Simulation summary

compound, symmetry, system, method, remark, result
AlGaSe3, -, "Va_Al^0 in a sheet, 60-site supercell", r2SCAN+D3(BJ)-ATM, -, total spin moment ms of the cell 3 μ_B; largest atomic spin magnetic moment 0.411 μ_B
orthorhombic ordered Ta0.5Nb1.5C, #26, -, PET-OMat-S (machine-learned potential), -, atomic volume 14.2 A^3/atom
Ca5Se4Te, I4/m, -, r²SCAN, -, hole effective mass mh* harmonically averaged over directions 0.421 m_0
HfS2, -, "P_S in a sheet, 1 in every 24 substituted", r²SCAN, doubtful, work function φ 6.65 eV
monoclinic ordered Cd0.8Hg0.2S0.6Te0.4, #8, -, PET-OMat-S (machine-learned potential), -, lowest zone-centre optic mode frequency (negative when imaginary) 23.05 1/cm
In2GaSe3, C2/m, "Si substituting for Ga, 1 in 6", r2SCAN+D3(BJ), -, energy of substitution 1.87 eV
monoclinic AlRbSe2, #15, -, HSE, -, theoretical electronic band gap 3.60 eV
BaSrMgH6, P3m1, -, r2SCAN+D3(BJ), -, threshold energy for strong absorption (10 per micrometer) 4.079 eV; optical reflectivity at a wavelength of 589 nm 13.85 %; refractive index at 589 nm 2.185; k at 589 nm 0.000; refractive index at 193 nm 1.926; k at 193 nm 1.605
orthorhombic PdPtRuTa, #47, -, r2SCAN+D3(BJ)-ATM, -, N(E) within ~0.4 eV of EF 0.556 states/eV per atom
rhombohedral Ni3PdSc4, #166, "(10-10) surface plane, 6.5 Å thin film", GGA-PBEsol, -, work function φ 3.40 eV
orthorhombic InZr4Sc, #65, "(010) surface plane, 21.2 Å thin film", HSE, doubtful: it includes the strain energy of another functional's geometry, surface energy per unit area 2.12 J/m^2
cubic ZnRhFeTa, #216, "(110) surface plane, 6.4 Å thin film", MACE-MPA-0 (machine-learned potential), -, surface energy per unit area 2.11 J/m^2
V2AgO6, P-1, "(100) surface, 10.4 Å film", r²SCAN, doubtful: it includes the strain energy of another functional's geometry, surface energy per unit area 0.46 J/m^2
orthorhombic Mo2WTa3, #65, "(100) surface plane, 11.5 Å thin film", GGA-PBEsol, -, N(E) within ~0.2 eV of EF 0.802 states/eV per atom
monoclinic Cd2Rb2OSe2, #12, "(010) surface plane, 4.3 Å thin film", GGA-PBEsol, -, ionisation energy 3.05 eV
tetragonal CuNi3Fe2, #123, -, r2SCAN+rVV10, -, net magnetic moment μ 1.25 μ_B/atom
NiAu4, I4/m, "(110) surface, 4.5 Å film", r²SCAN, -, work function φ 5.28 eV
hexagonal Al2RhZr6, #189, "H_i^0, 27-site supercell", LDA, -, N(E) within ~0.4 eV of EF 0.985 states/eV per atom
CaMgSn, Pnma, -, OFR2, -, N(E) within ~0.4 eV of EF 0.148 states/eV per atom
Sc8Hf2Zr, P-1, "Ti substituting for Sc (next to 2 Hf, 9 Sc and 1 Zr), 1 in 24", SOGGA11, -, N(E) within ~0.4 eV of EF 1.575 states/eV per atom
tetragonal AgRbC2, #123, "Cs_Rb, 1 in every 8 substituted", r²SCAN, -, unit-cell parameter a 4.538 Å; cell length c 5.292 Å; mean dopant–neighbour distance over the 8 closest atoms 3.358 Å; volume change per atom 1.815 %
Sc3Cu, Immm, "(010) surface, 9.5 Å film", HISS, doubtful: it includes the strain energy of another functional's geometry, surface energy per unit area 1.22 J/m^2
tetragonal SnIrCa, #129, -, r²SCAN, -, unit-cell parameter a 4.430 Å; cell length c 7.097 Å; density 8.368 g/cm3; mean NN distance 2.827 Å; shortest interatomic distance d_min 2.689 Å
triclinic VNb8Be6, #1, close dopant pair, r²SCAN, -, shortest V–V distance 2.882 Å